Relaxed structures from a DFT study of the reaction Cl* + SiH3* → SiH3Cl (ligand's removal by a reducing agent's fragment; following SiH3Cl → SiH3* + Cl*; the grafted Si is bonded to one Al of the surface) on bare Al(111)

They can include metastable forms and reference structures, such as a clean host or a free molecule. Learned potentials proposed many of the starting structures, and made any amorphous part.

A slab (Al64ClH3Si), relaxed in r2SCAN+rVV10 with the first 32 atoms held:
69
Lattice="11.281 0 0 -5.6405 9.7696 0 0 0 22.5" pbc="T T F"
Al 0 1.628 6
Al 2.82 1.628 6
Al 5.641 1.628 6
Al 8.461 1.628 6
Al -1.41 4.071 6
Al 1.41 4.071 6
Al 4.23 4.071 6
Al 7.051 4.071 6
Al -2.82 6.513 6
Al 0 6.513 6
Al 2.82 6.513 6
Al 5.641 6.513 6
Al -4.23 8.956 6
Al -1.41 8.956 6
Al 1.41 8.956 6
Al 4.23 8.956 6
Al 1.41 0.814 8.303
Al 4.23 0.814 8.303
Al 7.051 0.814 8.303
Al 9.871 0.814 8.303
Al 0 3.257 8.303
Al 2.82 3.257 8.303
Al 5.64 3.257 8.303
Al 8.461 3.257 8.303
Al -1.41 5.699 8.303
Al 1.41 5.699 8.303
Al 4.23 5.699 8.303
Al 7.051 5.699 8.303
Al -2.82 8.141 8.303
Al 0 8.141 8.303
Al 2.82 8.141 8.303
Al 5.641 8.141 8.303
Al 5.635 0.004 10.565
Al 8.468 0.001 10.574
Al 1.425 2.438 10.582
Al 4.21 2.444 10.632
Al 7.051 2.442 10.575
Al 9.868 2.442 10.576
Al -0.005 4.888 10.568
Al 2.832 4.878 10.563
Al 5.634 4.873 10.578
Al 8.457 4.884 10.575
Al -4.226 7.349 10.604
Al -1.408 7.323 10.569
Al 1.409 7.328 10.575
Al 4.232 7.324 10.57
Al -5.609 9.756 10.597
Al -2.843 9.765 10.618
Al 1.379 4.103 12.829
Al -0.006 1.637 12.855
Al 5.678 1.614 12.855
Al 8.469 1.627 12.889
Al -1.422 4.074 12.88
Al 7.054 4.061 12.887
Al -2.813 6.502 12.86
Al -0.002 6.519 12.883
Al 2.812 6.506 12.876
Al 5.628 6.499 12.869
Al -1.391 8.943 12.856
Al 1.419 8.948 12.877
Al 4.223 8.944 12.863
Al 2.816 1.623 12.991
Al 4.236 4.08 12.967
Al -4.241 8.939 13.244
H 4.083 3.865 15.032
Si 3.281 2.564 15.254
Cl -4.176 8.98 15.441
H 2.104 3.052 16.028
H 4.177 1.796 16.165

A slab (Al64ClH3Si), relaxed in r2SCAN+rVV10 with the first 32 atoms held:
69
Lattice="11.281 0 0 -5.6405 9.7696 0 0 0 22.5" pbc="T T F"
Al 0 1.628 6
Al 2.82 1.628 6
Al 5.641 1.628 6
Al 8.461 1.628 6
Al -1.41 4.071 6
Al 1.41 4.071 6
Al 4.23 4.071 6
Al 7.051 4.071 6
Al -2.82 6.513 6
Al 0 6.513 6
Al 2.82 6.513 6
Al 5.641 6.513 6
Al -4.23 8.956 6
Al -1.41 8.956 6
Al 1.41 8.956 6
Al 4.23 8.956 6
Al 1.41 0.814 8.303
Al 4.23 0.814 8.303
Al 7.051 0.814 8.303
Al 9.871 0.814 8.303
Al 0 3.257 8.303
Al 2.82 3.257 8.303
Al 5.64 3.257 8.303
Al 8.461 3.257 8.303
Al -1.41 5.699 8.303
Al 1.41 5.699 8.303
Al 4.23 5.699 8.303
Al 7.051 5.699 8.303
Al -2.82 8.141 8.303
Al 0 8.141 8.303
Al 2.82 8.141 8.303
Al 5.641 8.141 8.303
Al 0 0.013 10.564
Al 2.817 0.015 10.582
Al 5.636 0.034 10.6
Al 8.463 0.003 10.571
Al -1.396 2.443 10.578
Al 1.419 2.424 10.631
Al 4.247 2.425 10.618
Al 7.031 2.436 10.603
Al -2.818 4.882 10.575
Al -0.001 4.886 10.575
Al 2.819 4.879 10.565
Al 5.643 4.888 10.57
Al -1.409 7.325 10.577
Al 1.406 7.333 10.574
Al 4.23 7.326 10.575
Al 7.051 7.32 10.568
Al -4.241 8.913 12.828
Al 8.48 1.624 12.871
Al -1.403 4.078 12.887
Al 1.403 4.112 12.855
Al 4.232 4.094 12.857
Al 7.057 4.082 12.861
Al -2.817 6.501 12.88
Al -0.003 6.523 12.889
Al 2.823 6.524 12.876
Al 5.638 6.51 12.883
Al -1.416 8.946 12.857
Al 1.424 8.953 12.864
Al 4.242 8.951 12.877
Al -0.01 1.629 12.966
Al 2.826 1.629 12.989
Al 5.665 1.631 13.244
H 0.248 1.601 15.031
Si 1.777 1.558 15.251
Cl 5.581 1.646 15.441
H 1.946 0.295 16.024
H 1.996 2.719 16.16

A slab (Al64ClH3Si), relaxed in r2SCAN+rVV10 with the first 32 atoms held:
69
Lattice="11.281 0 0 -5.6405 9.7696 0 0 0 22.5" pbc="T T F"
Al 0 1.628 6
Al 2.82 1.628 6
Al 5.641 1.628 6
Al 8.461 1.628 6
Al -1.41 4.071 6
Al 1.41 4.071 6
Al 4.23 4.071 6
Al 7.051 4.071 6
Al -2.82 6.513 6
Al 0 6.513 6
Al 2.82 6.513 6
Al 5.641 6.513 6
Al -4.23 8.956 6
Al -1.41 8.956 6
Al 1.41 8.956 6
Al 4.23 8.956 6
Al 1.41 0.814 8.303
Al 4.23 0.814 8.303
Al 7.051 0.814 8.303
Al 9.871 0.814 8.303
Al 0 3.257 8.303
Al 2.82 3.257 8.303
Al 5.64 3.257 8.303
Al 8.461 3.257 8.303
Al -1.41 5.699 8.303
Al 1.41 5.699 8.303
Al 4.23 5.699 8.303
Al 7.051 5.699 8.303
Al -2.82 8.141 8.303
Al 0 8.141 8.303
Al 2.82 8.141 8.303
Al 5.641 8.141 8.303
Al 0.021 0.015 10.647
Al -1.402 2.436 10.578
Al 1.396 2.433 10.567
Al 7.05 2.448 10.571
Al 4.244 2.471 10.576
Al -0.01 4.882 10.593
Al 2.837 4.866 10.608
Al 5.621 4.873 10.613
Al 8.455 4.888 10.587
Al -4.231 7.337 10.584
Al -1.421 7.323 10.595
Al 1.391 7.317 10.581
Al 4.222 7.319 10.555
Al -2.837 9.756 10.575
Al -0.011 9.765 10.581
Al 2.812 9.766 10.557
Al 2.88 1.659 12.774
Al 4.166 8.924 12.818
Al 5.674 1.625 12.865
Al 8.469 1.614 12.877
Al -1.411 4.059 12.909
Al 1.392 4.054 12.874
Al 7.072 4.072 12.878
Al -2.83 6.524 12.918
Al -0.021 6.509 12.909
Al 2.793 6.511 12.872
Al 5.635 6.543 12.875
Al 1.38 8.948 12.885
Al -1.427 8.958 12.897
Al -0.015 1.629 13.011
Al -4.237 8.952 13.005
Al 4.249 4.092 13.106
Cl 0.74 0.483 15.026
Si 4.214 4.023 15.597
H 4.157 2.622 16.112
H 3.027 4.738 16.154
H 5.425 4.659 16.194

A slab (Al64ClH3Si), relaxed in r2SCAN+rVV10 with the first 32 atoms held:
69
Lattice="11.281 0 0 -5.6405 9.7696 0 0 0 22.5" pbc="T T F"
Al 0 1.628 6
Al 2.82 1.628 6
Al 5.64 1.628 6
Al 8.461 1.628 6
Al -1.41 4.071 6
Al 1.41 4.071 6
Al 4.23 4.071 6
Al 7.051 4.071 6
Al -2.82 6.513 6
Al 0 6.513 6
Al 2.82 6.513 6
Al 5.64 6.513 6
Al -4.23 8.956 6
Al -1.41 8.956 6
Al 1.41 8.956 6
Al 4.23 8.956 6
Al 1.41 0.814 8.303
Al 4.23 0.814 8.303
Al 7.051 0.814 8.303
Al 9.871 0.814 8.303
Al 0 3.257 8.303
Al 2.82 3.257 8.303
Al 5.64 3.257 8.303
Al 8.461 3.257 8.303
Al -1.41 5.699 8.303
Al 1.41 5.699 8.303
Al 4.23 5.699 8.303
Al 7.051 5.699 8.303
Al -2.82 8.141 8.303
Al 0 8.141 8.303
Al 2.82 8.141 8.303
Al 5.64 8.141 8.303
Al 2.821 0.022 10.586
Al 8.461 0 10.577
Al 1.434 2.429 10.594
Al 4.207 2.428 10.594
Al 7.055 2.443 10.578
Al 9.868 2.443 10.578
Al -2.82 4.907 10.605
Al -0.006 4.886 10.567
Al 2.82 4.888 10.559
Al 5.647 4.887 10.567
Al -4.208 7.316 10.605
Al -1.432 7.315 10.605
Al 1.412 7.331 10.577
Al 4.23 7.331 10.578
Al 0.007 9.767 10.566
Al 5.632 9.767 10.565
Al 1.413 4.081 12.848
Al 4.229 4.081 12.847
Al -4.248 8.97 12.84
Al -1.393 8.968 12.842
Al -0.012 1.625 12.856
Al 5.654 1.625 12.857
Al 8.461 1.624 12.889
Al -1.405 4.067 12.874
Al 7.045 4.065 12.874
Al 0.018 6.511 12.868
Al 2.821 6.521 12.881
Al 5.624 6.511 12.871
Al 1.421 8.955 12.889
Al 4.22 8.956 12.889
Al -2.821 6.514 13.096
Al 2.82 1.632 13.223
Cl 2.833 1.565 15.411
Si -2.831 6.64 15.586
H -1.591 7.285 16.106
H -3.989 7.432 16.092
H -2.916 5.282 16.198

A slab (Al64ClH3Si), relaxed in r2SCAN+rVV10 with the first 32 atoms held:
69
Lattice="11.281 0 0 -5.6405 9.7696 0 0 0 22.5" pbc="T T F"
Al 0 1.628 6
Al 2.82 1.628 6
Al 5.64 1.628 6
Al 8.461 1.628 6
Al -1.41 4.071 6
Al 1.41 4.071 6
Al 4.23 4.071 6
Al 7.051 4.071 6
Al -2.82 6.513 6
Al 0 6.513 6
Al 2.82 6.513 6
Al 5.64 6.513 6
Al -4.23 8.956 6
Al -1.41 8.956 6
Al 1.41 8.956 6
Al 4.23 8.956 6
Al 1.41 0.814 8.303
Al 4.23 0.814 8.303
Al 7.051 0.814 8.303
Al 9.871 0.814 8.303
Al 0 3.257 8.303
Al 2.82 3.257 8.303
Al 5.64 3.257 8.303
Al 8.461 3.257 8.303
Al -1.41 5.699 8.303
Al 1.41 5.699 8.303
Al 4.23 5.699 8.303
Al 7.051 5.699 8.303
Al -2.82 8.141 8.303
Al 0 8.141 8.303
Al 2.82 8.141 8.303
Al 5.64 8.141 8.303
Al 2.82 0.023 10.587
Al 8.461 -0.001 10.577
Al 1.434 2.428 10.594
Al 4.206 2.428 10.596
Al 7.054 2.443 10.578
Al 9.867 2.443 10.578
Al -2.821 4.909 10.604
Al -0.006 4.887 10.567
Al 2.82 4.887 10.559
Al 5.647 4.886 10.567
Al -4.208 7.316 10.607
Al -1.433 7.315 10.606
Al 1.41 7.331 10.579
Al 4.23 7.331 10.579
Al 0.008 9.767 10.567
Al 5.633 9.767 10.567
Al 1.413 4.081 12.847
Al 4.231 4.083 12.848
Al -4.247 8.969 12.846
Al -1.392 8.968 12.844
Al -0.011 1.624 12.859
Al 5.655 1.623 12.859
Al 8.461 1.624 12.892
Al -1.407 4.065 12.872
Al 7.045 4.063 12.875
Al 0.018 6.51 12.871
Al 2.82 6.521 12.883
Al 5.623 6.512 12.871
Al 1.419 8.956 12.892
Al 4.22 8.956 12.891
Al -2.821 6.511 13.094
Al 2.822 1.631 13.228
Cl 2.849 1.636 15.416
Si -2.828 6.62 15.586
H -1.607 7.3 16.109
H -4.011 7.371 16.097
H -2.872 5.256 16.189
